| Crystal | Space group | Functional | Result |
|---|---|---|---|
| CrGa2Ti5 | P-4m2, #115 | r2SCAN | density of states at the Fermi level 0.89 per eV per atom |
| O6TiV2 | C2/m, #12 | r²SCAN+U | modulus of elasticity in shear 31.5 GPa; modulus of elasticity 87.4 GPa; Poisson's ratio 0.39; mass per unit volume 3.61 g/cm^3; bulk modulus of elasticity 122 GPa; A_U 7.5 |
| C12H9ClN4OS | P-1, #2 | r²SCAN+rVV10 | N 2p PDOS per atom integrated over occupied states 3.4; barycentre of the filled part of the N 2p band referenced to the valence band edge E_v -5.10 eV; S 3p PDOS per atom integrated over occupied states 4.3; barycentre of the filled part of the S 3p band referenced to the valence band edge E_v -1.41 eV; Cl 3p PDOS per atom integrated over occupied states 5.1; barycentre of the filled part of the Cl 3p band referenced to the valence band edge E_v -3.94 eV |
| Na2PaSe3 | C2/m, #12 | r²SCAN+rVV10 | E_above_hull 0.0 meV per atom; atomization energy per atom 4.45 eV per atom; mass per unit volume 5.43 g/cm^3; DFT+SOC formation energy -1.579 eV per atom |